Task: estimate the hybrid DFT (HSE06) result for the (100) surface of Ru6Pt [C2/m] (13.3 Å film).
Answer: density of states within about 0.2 eV of the Fermi energy 0.875 states/eV per atom

Task: estimate the vdW-DF-C09 result for the Mn₆FeCo₅ (001) surface [Immm] (5.9 Å thick film).
Answer: density of states within about 0.2 eV of the Fermi energy 1.270 states/eV per atom, spin polarization ratio near the Fermi energy 30.35 % and largest atomic spin magnetic moment 3.060 μ_B

Q: What does DFT (r2SCAN) give for the Sr₂CaAu (010) surface [Pnma] (5.2 Å thick film)?
A: The density of states within about 0.2 eV of the Fermi energy is 0.922 states/eV per atom.

Task: estimate the DFT (r2SCAN) result for the (11-20) surface of MoNi2Si3 [R3m] (7.5 Å film).
Answer: density of states within about 0.2 eV of the Fermi energy 0.625 states/eV per atom

Task: estimate the r2SCAN+SOC result for the NbSn₂ (100) surface [I4/mmm] (7.3 Å thick film).
Answer: density of states within about 0.2 eV of the Fermi energy 0.528 states/eV per atom

Q: What does MS1 give for YScSi [I4/mmm]?
A: The density of states within about 0.2 eV of the Fermi energy is 1.080 states/eV per atom.

Task: estimate the hybrid DFT (HSE06) result for the CuPtSb (110) surface [Cmce] (9.8 Å thick film).
Answer: density of states within about 0.2 eV of the Fermi energy 0.335 states/eV per atom

Q: What does hybrid DFT (HSE06) give for a (010)-oriented slab of Cu₃GeO₄ (approximately 11 Å thick, indexed in the ordered unit cell, with Se on the outermost O sites)?
A: The density of states within about 0.2 eV of the Fermi energy is 0.079 states/eV per atom, the spin polarization ratio near the Fermi energy is -36.77 % and the largest atomic spin magnetic moment is 0.433 μ_B.

Task: estimate the HISS result for TiIr3 [P63/mmc].
Answer: density of states within about 0.2 eV of the Fermi energy 0.551 states/eV per atom

Q: What does DFT (r2SCAN) give for a (10-10)-oriented slab of Ti₆Bi₂P (approximately 12 Å thick, indexed in the ordered unit cell, with Ta on the outermost Ti sites)?
A: The density of states within about 0.2 eV of the Fermi energy is 0.720 states/eV per atom.

Task: estimate the DFT (r2SCAN) result for a (101)-oriented slab of Ti₂WSi₂ (approximately 11 Å thick, indexed in the ordered unit cell, with Hf on the outermost Ti sites).
Answer: density of states within about 0.2 eV of the Fermi energy 0.449 states/eV per atom

Task: estimate the HISS result for the ZrZn₃ (0001) surface [P6₃/mmc] (8.6 Å thick film).
Answer: density of states within about 0.2 eV of the Fermi energy 0.306 states/eV per atom